First-principles data

We ran RPBE on CaAu2 (Imma) (remark: not checked against measurements) and found that its ballistic-limit conductance per cross-sectional area, current crossing the (111) plane is 0.493 ×10¹⁵ S/m² and its direction-averaged specific Sharvin conductance is 0.465 ×10¹⁵ S/m².
We ran HSE06 on YCoSi2 (Cmcm) (remark: not checked against measurements) and found that its ballistic-limit conductance per cross-sectional area, current crossing the (001) plane is 0.745 ×10¹⁵ S/m², its ballistic-limit conductance per cross-sectional area, current crossing the (100) plane is 0.625 ×10¹⁵ S/m², its ballistic-limit conductance per cross-sectional area, current crossing the (010) plane is 0.307 ×10¹⁵ S/m², its ballistic-limit conductance per cross-sectional area, current crossing the (110) plane is 0.614 ×10¹⁵ S/m², its ballistic-limit conductance per cross-sectional area, current crossing the (101) plane is 0.690 ×10¹⁵ S/m² and its ballistic-limit conductance per cross-sectional area, current crossing the (011) plane is 0.730 ×10¹⁵ S/m².